| formula | space group | system | theory | average nearest-neighbor distance [Å] | film thickness measured between the outermost atomic centers [Å] | separation of the closest pair of atoms [Å] |
|---|---|---|---|---|---|---|
| AuRbBr4(001) slab | P2_1/c, #14 | 8.7 Å film | DFT-HSE06 | 2.634 | 7.670 | 2.432 |
| Ru2Ta(001) slab | I4_1/amd, #141 | 12.0 Å film | DFT-r2SCAN | 2.669 | 10.06 | 2.621 |
| SrPdZnSn2 | P4/nmm | (100) surface, 9.1 Å film | DFT-r2SCAN | 2.824 | 7.223 | 2.636 |
| GaScO3(10-10) slab | P6_3/mmc, #194 | 11.4 Å film | DFT-PBEsol | 1.969 | 10.32 | 1.899 |